Computed values

Formula  Space group  expt.  Functional  ρ_calc [g/cm^3]  E_hull (compound itself excluded from the hull) [meV/atom]  Cohesive energy [eV/atom]
Ta2FeO6  P42/mnm  density = 7.9 g/cm³ (tapiolite, 298 K)  r2SCAN  8.21  -14  6.92